With r²SCAN, we obtain for an O atom (bonded to 1 In, 1 Ga and 1 Zn; 3.18 Å from the defect) at an O vacancy holding one H (charge +1; as H on metal; the missing O was bonded to 2 Ga and 1 Zn; nearest metals Ga at 1.9 Å, Zn at 2.4 Å, Ga at 2.9 Å, Ga at 3.0 Å and In at 3.5 Å) in amorphous InGaZnO₄ (remark: such values missed their lab check; a learned potential made the glass) a quadrupole coupling C_Q of ¹⁷O of 6.23 MHz and a field-gradient asymmetry η of 0.38.
With LAK on r2SCAN geometries, we obtain for an O atom (bonded to 1 In and 2 Zn; to 1 In and 3 Zn without the defect; 3.87 Å from the defect) at interstitial H (charge +1; as a hydroxyl; nearest metals Ga at 2.3 Å, Zn at 2.5 Å, In at 2.5 Å, Ga at 2.6 Å and Zn at 2.9 Å) in a-InGaZnO (In:Ga:Zn = 2:1:2) (remark: such values missed their lab check; a learned potential made the glass; the sign means little, as η is near 1) a quadrupole coupling C_Q of ¹⁷O of -4.28 MHz.
With LAK on r2SCAN geometries, we obtain for an O atom (bonded to 2 In and 1 Ga; to 1 In and 2 Ga without the defect; 3.38 Å from the defect) at interstitial H (charge -1; as H on metal; nearest metals Zn at 1.6 Å, In at 2.1 Å, Ga at 2.7 Å, In at 2.8 Å and In at 3.3 Å) in a-InGaZnO (In:Ga:Zn = 2:2:1) (remark: such values missed their lab check; a learned potential made the glass; usually not the lowest form at this charge; includes a lasting rearrangement of the glass) a quadrupole coupling C_Q of ¹⁷O of -4.13 MHz.
Calculations on an O atom (bonded to 1 In and 3 Zn; 2.94 Å from the defect) at interstitial H (charge -1; as a hydroxyl; nearest metals Zn at 2.3 Å, Zn at 2.5 Å, Zn at 2.7 Å, In at 2.7 Å and In at 2.8 Å) in a-InGaZnO (In:Ga:Zn = 4:2:3) with r²SCAN (remark: such values missed their lab check; a learned potential made the glass; it may ionize in a larger cell; metals trap two of the electrons, and in HSE06 such forms are almost never as stable as charge +1) yield a quadrupole coupling C_Q of ¹⁷O of -3.26 MHz and a field-gradient asymmetry η of 0.18.